With ωB97X-D3(BJ), we obtain for gaseous NbCl4(NHMe) (name: tetrachloro(methylamido)niobium) a Hirshfeld charge on the Nb atom of 0.78 e, a least positive Hirshfeld charge on one Cl atom of -0.21 e, a most positive Hirshfeld charge on one Cl atom of -0.17 e and a Hirshfeld charge on the methylamido ligand of -0.04 e.
Calculations on H adatom on clean Cu(110) (0.93 adsorbates per nm²) with vdW-DF2 yield a shortest bond from adsorbate H to surface Cu of 1.67 Å.
Calculations on a carbon–oxygen defect pair (C_Si–O_N) in beta-Si3N4 (charge -1, on the N site with 3 Si at 1.73 to 1.74 Å, atom: O with 2 Si at 1.63 to 1.64 Å, part of the defect) with r2SCAN ΔSCF (remark: such values missed their lab check) yield a core-level O 1s binding-energy shift (relative to O on N's site at charge +1) of -2.53 eV, an initial-state part of the O 1s shift (relative to O on N's site at charge +1) of -2.91 eV and a final-state (screening) part of the O 1s shift (relative to O on N's site at charge +1) of 0.38 eV.
Calculations on a Ta atom (bonded to 5 N, and to 2 Al of the surface) of intact adsorbed Ta(NMe2)5 on clean RuAl(110) slab (adsorbate coverage of 1.00 per nm²) with r2SCAN+rVV10 (remark: at best metastable, as a reacted form is lower) yield a shortest bond length Ta-N of 2.05 Å, a longest bond length Ta-N of 2.24 Å, a bond length Ta-Al (to the surface) of 3.17 Å and a height above the adsorbate-free surface's top heavy atom of 2.7 Å.
Calculations on the gas-phase reaction HfCl4 + NH3 → HfCl3(NH2) + HCl with CCSD(T)//PBE0-D3(BJ) (remark: not checked against measurements) yield a reaction enthalpy at 298 K of 74.0 kJ/mol.
Calculations on a freestanding (011)-oriented monoclinic ZrO2 (P21/c) thin film with a thickness of 8 cation layers (p(2×1) cell, clean slab) with r2SCAN+rVV10 (remark: not checked against measurements) yield an effective coordination number in cation layer 1 (counted from the surface, mean of both faces) of 5.2, an effective coordination number in cation layer 2 (counted from the surface, mean of both faces) of 6.4, an effective coordination number in cation layer 3 (counted from the surface, mean of both faces) of 6.8 and an effective coordination number in cation layer 4 (counted from the surface, mean of both faces) of 6.8.
With r2SCAN+rVV10, we obtain for a 5-atom Sn cluster on bare β-Mo2N(001) (lowest form found, unreacted with the surface) (remark: this method missed its lab check; the slab's magnetism may be an artefact) a binding energy per atom against isolated adatoms (positive if bound) of -0.13 eV, an energy to detach one atom as an isolated adatom of -0.08 eV, a binding energy per atom against free atoms (positive if bound) of 4.37 eV and an energy to split into adsorbed clusters of 3 and 2 atoms of 0.49 eV.
Calculations on a carbon-for-selenium substitution (C_Se) in wurtzite CdSe with DD-RSH-CAM (remark: a charge may not be stable; a further charge may be stable) yield a lowest stable charge of -2 e.
As measured, RhSi (P213) has a formation enthalpy of -0.63312 eV/atom. Calculations on RhSi [Pnma] with DFT (r2SCAN) yield a formation energy of -0.84 eV per atom.
Calculations on rutile TiO2 with 2 Y_Ti and 2 H_i per 8-f.u. cell (lowest arrangement found, stress-free, space group Ima2, the ideal rutile cell's axes a ≤ b) with PBEsol on r2SCAN+rVV10 geometries (remark: not checked against measurements) yield a mean Born effective charge of Ti along a of 5.60 e, a mean Born effective charge of Ti along b of 5.60 e, a mean Born effective charge of Ti along c of 6.29 e, a mean Born effective charge of Y along a of 4.24 e, a mean Born effective charge of Y along b of 4.24 e and a mean Born effective charge of Y along c of 4.63 e.
Calculations on a surface W atom (bonded to 10 W, and to O of the adsorbate; level with the adsorbate-free surface's top heavy atom; one of 3 alike) beside intact adsorbed HCOOH on clean W(110) (adsorbate coverage of 0.88 per nm²) with r2SCAN ΔSCF on r2SCAN+rVV10 geometries (remark: its lab check passed, but had no case like this) yield a core-level W 4f7/2 binding energy (from the Fermi level, calibrated to one measured line) of 31.38 eV, a core-level W 4f7/2 binding-energy shift (relative to the substrate's own line) of -0.01 eV, an initial-state part of the W 4f7/2 shift (relative to the substrate's own line) of 0.17 eV and a final-state (screening) part of the W 4f7/2 shift (relative to the substrate's own line) of -0.18 eV.
With rev-vdW-DF2, we obtain for CHCHN on Al/Ni-terminated NiAl(110) a shortest bond from adsorbate C to surface Ni of 1.99 Å, a shortest bond from adsorbate C to surface Al of 2.28 Å, a shortest bond from adsorbate N to surface Al of 1.91 Å, a shortest bond from adsorbate N to surface Ni of 2.07 Å, a longest C-H bond length within the adsorbate of 1.11 Å and a C-C bond length within the adsorbate of 1.43 Å.